DFT results

* freestanding HfO2 membrane with (011) faces and 5 cation layers, derived from the centrosymmetric Pbcn polymorph, indexed on a 4.9 × 5.7 × 5.2 Å cell, bare: one-shot HSE06 on r²SCAN+rVV10 orbitals and geometries (remark: not checked against measurements) bulk energy of the parent phase with respect to monoclinic P21/c bulk 65.4 meV per cation
* HBr on unpassivated RuAl(110), coverage 1.00 per nm², reacted: split into Br (on Al and Ru) and H (on Ru), 1 Br-H bond opened: RPBE (remark: the same calculation in r2SCAN+rVV10 missed its lab check; other products may be lower) adsorption energy with surface reaction, referenced to the gas-phase molecule (exothermic negative) -1.86 eV
* amorphous phase of In-Ga-Zn-O with 3:1:1 cation stoichiometry, O atom (bonded to 3 In and 1 Ga; 3.61 Å from the defect) at an O vacancy holding one H (charge -1; as H on metal; the missing O was bonded to 3 In; nearest metals In at 1.8 Å, In at 1.9 Å, In at 2.1 Å, Ga at 3.5 Å and In at 3.7 Å): LAK on r²SCAN geometries (remark: such values missed their lab check; a learned potential made the glass; it may ionize in a larger cell; metals trap two of the electrons, and in HSE06 such forms are almost never as stable as charge +1) ¹⁷O QCC (C_Q) 1.87 MHz
* gaseous TiH3⁺, triplet, rearranged, cation of: titanium trihydride: PBE0-D3(BJ)//ωB97X-D3(BJ) (remark: the singlet is spin-contaminated, so the true gap is probably about twice this) singlet–triplet electronic energy gap (ES − ET) 0.49 eV
* iridium (Ir) (Fm-3m, No. 225), freestanding 0.77-nm-thick (100)-oriented thin film, 4 atomic layers, 300 K, current along [001]: PBEsol + non-self-consistent spin-orbit coupling on rescaled r²SCAN geometries (remark: not checked against measurements) G_ball/W 18.2 G₀/nm, ballistic conductance per unit cross-sectional area 1.84 ×10¹⁵ S/m², ballistic G/A as a fraction of the bulk value 0.945, fraction of bulk conductivity at the same constant scattering time 0.617
* rutile (titanium dioxide), Cu incorporated on the Ti sublattice (Cu_Ti), charge 0, spin 3/2, about C1 symmetry, nucleus: O with 2 Ti at 1.87 to 1.98 Å and 1 Cu at 1.97 Å, 1.97 Å from the atom with the most spin, mean of 2 alike: r²SCAN on HSE06 geometries (remark: a lower, rearranged state exists) quadrupolar coupling constant χ of oxygen-17 -4.06 MHz, spin density integrated over the atom's Voronoi cell 0.135 electrons
* Al(CH3)2 on Ni(111): rev-vdW-DF2 (remark: some starts fell apart, so it may be short-lived) net atoms-in-molecules (AIM) charge of the adsorbate 0.87 e, work function shift on adsorption at 1 adsorbate per 0.85 nm² -0.65 eV, top harmonic vibrational frequency of the adsorbed species 3025 cm⁻¹
* Si–O bond cleavage by aqueous OH⁻ in the low-k organosilicate cluster model Si(CH3)2F-OSiH3, 3 further explicit waters, etchant at 1 mol/L, associative path: PBE0-D3(BJ)/SMD//B3LYP-D4 (remark: this method missed its lab check) effective activation Gibbs energy at 25 °C (maximum rise above the lowest preceding minimum, reactants included) 54.2 kJ/mol, log10 of the reaction rate per bond in 1/s from the Eyring equation at 25 °C with 1 M etchant 3.3
* IGZO (InGaZnO4) (P2/m, No. 10), pair made of N incorporated on the O sublattice and Si incorporated on the Ga sublattice (N_O–Si_Ga), Ga and Zn ordered in rows, charge +1, spin 1/2, on the O site with 2 Ga and 2 Zn at a mean 2.03 Å, about C1 symmetry, nucleus: Zn with 3 O at 1.97 to 2.00 Å and 1 N at 2.04 Å, 2.04 Å from the atom with the most spin: DD-PBE0 on HSE06 geometries ⁶⁷Zn electric quadrupole coupling e²qQ/h -7.50 MHz, spin density integrated over the atom's Voronoi cell 0.002 electrons
* amorphous In-Ga-Zn oxide (In:Ga:Zn = 1:4:1), O atom (bonded to 1 In, 2 Ga and 1 Zn; 3.95 Å from the defect) at interstitial H (charge +1; as a hydroxyl; nearest metals In at 2.5 Å, In at 2.7 Å, Ga at 3.0 Å, In at 3.2 Å and In at 3.3 Å): r2SCAN (remark: not checked against measurements; a learned potential made the glass; without the cell's charged background, about 0.2 eV higher per unit of positive charge; with the core hole its sign may differ) O 1s binding energy shift in the initial-state approximation, relative to the O mean in the pristine film -0.17 eV, change in the atom's initial-state O 1s binding energy on introducing the defect 0.09 eV
* electron-impact ion-pair formation from gas-phase TiCl(OH)3 yielding TiCl(OH)2⁺ and OH⁻: r²SCAN-D4//ωB97X-D3(BJ) (remark: not checked against measurements) 0 K thermochemical threshold energy 10.71 eV
* gaseous RuBr2(CO)4, name: dibromotetracarbonylruthenium: PBE0-D3(BJ)//ωB97X-D3(BJ) (remark: not checked against measurements) VIE 9.02 eV, IE_ad 8.58 eV, EA_v 1.03 eV, adiabatic electron affinity (optimised anion fragmented but still loosely held together) 1.72 eV, VDE (fragmented anion, loosely held together) 3.22 eV
* β-Si3N4(0001) with 6.0 surface NH2 and 6.0 surface NH species per square nanometre, reaction Hf-N-H* + AlMe3 → Hf-N-AlMe2* + CH4 (next cycle's ligand exchange; following N-H* + HfCl4 → N-HfCl3* + HCl and then N-HfCl3* + NH3 → N-HfCl2(NH2)* + HCl and then N-HfCl2(NH2)* + NH3 → N-HfCl(NH2)2* + HCl and then N-HfCl(NH2)2* + NH3 → N-Hf(NH2)3* + HCl; the grafted Hf is bonded to one N and two NH2 of the surface), 1.50 nm² cell: ωB97M-V//r²SCAN+rVV10 (remark: r2SCAN+rVV10 missed its lab check on barriers) activation barrier from the adsorbed state 1.42 eV, TS energy vs. separated reactants -0.51 eV, energy barrier of the reverse surface reaction, from adsorbed products 1.98 eV
* amorphous phase of Si4O5N2, one CO molecule, at one cell's lowest site, centred 3.12 Å from the nearest atom of the undisturbed glass, closest contact O to O 2.99 Å: r²SCAN on r²SCAN+rVV10 geometries (remark: not checked against measurements; a learned potential made the glass; for the intact gas, which may also react with the glass) solution energy (relative to the free gas, negative if bound) -0.07 eV
* free pair of neutral copper and niobium atoms, lowest electronic state found, spin-unrestricted: scalar-relativistic r²SCAN Nα − Nβ at R = 2.2 Å 4
* hafnium nitride (HfN) (Fm-3m, No. 225), (1 0 0) slab, 15.8 Å slab, relaxed in the 1×1 cell, cut between atomic planes 2.26 Å apart, with Hf and N outermost on both sides, for the Hf atom 2.35 Å below the outermost atom: r2SCAN vertical shift from the bulk lattice site (positive towards the vacuum) -0.02 Å, lateral atomic relaxation from the bulk-truncated position 0.00 Å, Bader effective charge Q 1.87 e, shortest Hf-N interatomic distance 2.262 Å
* bixbyite indium oxide, pair made of C incorporated on the O sublattice and W incorporated on the In sublattice (C_O–W_In), charge +1, C1 symmetry, local vibrational mode: the 2nd highest of 2, mostly of atoms other than the defect's C: HSE06 at r²SCAN's lattice (remark: its lab check passed, but had no case like this; may lie within the host's longitudinal optical band) ω_harm 673 cm⁻¹
* cleavage of the CoF(CO)2–CO bond in gas-phase CoF(CO)3: B2GP-PLYP-D3(BJ)//ωB97X-D3(BJ) (remark: not checked against measurements; a ground state's spin is unsure; spin-contaminated) bond dissociation energy D_0 0.98 eV
* cleavage of the Si(OH)2-Si backbond by F⁻ in water on an edge of the H-capped Si10 cage model of Si(100), 3 further explicit waters, etchant at 1 mol/L, associative path: PBE0-D3(BJ)/SMD//B3LYP-D4 (remark: this method missed its lab check) relative free energy of the product complex (PC) at 25 °C, with the sum of the isolated reactants set to zero -39.6 kJ/mol
* cobalt disilicide (CoSi2) (Fm-3m, No. 225), γ-line for a rigid shift of 1/2[1-10] on the (111) plane, between atomic planes 1.53 Å apart: LDA on r²SCAN geometries (remark: not checked against measurements) unstable SFE with both in-plane and out-of-plane relaxation 1539 mJ/m²
* free pair of neutral rubidium and bismuth atoms, lowest electronic state found, spin-unrestricted: scalar-relativistic r²SCAN (remark: spin-contaminated, so the true ground state's may differ) Nα − Nβ at R = 0.4 Å 0.00
* gas-phase reaction [GaH2(NEtMe)]2 → 2 GaH2(NEtMe): a collision-limit estimate on r²SCAN-D4//PBE0-D3(BJ) (remark: not checked against measurements) upper limit of log10 k∞ (k∞ in s⁻¹) at 200 °C 0.2, upper limit of log10 k∞ (k∞ in s⁻¹) at 300 °C 3.8, upper limit of log10 k∞ (k∞ in s⁻¹) at 400 °C 6.3
* V_O defect in the interface region of a-HfO2 on a-In3GaZn2O8, 1.4 Å into the amorphous HfO2 from interface 2, total charge +2, reaction: H in the O vacancy + H on a nearby anion → the vacancy + H2: HISS + transition-state theory with a kT/h prefactor (remark: one path at one site in one model; the H2 is bound to the site; an end point may not be fully relaxed; may include a change elsewhere in the stack; not checked against measurements) log10 of the backward rate constant in s⁻¹, including ZPE correction, at 125 °C 8.9, log10 of the backward rate constant in s⁻¹, including ZPE correction, at 400 °C 10.8
* CCHCHCHCCHC on Rh(111): rev-vdW-DF2 net atoms-in-molecules (AIM) charge of the adsorbate -0.79 e, work function shift on adsorption at 1 adsorbate per 1.01 nm² -0.88 eV, top harmonic vibrational frequency of the adsorbed species 3075 cm⁻¹